## ruthenium (Ru) (P6_3/mmc), substitutional-interstitial Mn-O pair (Mn on the Ru site), 96-site supercell, 1.80 Å apart, sharing no host neighbours, O beside 3 Ru
r2SCAN results
remark: not checked against measurements; the functionals find different magnetic states
binding energy (positive if they attract): 0.648 eV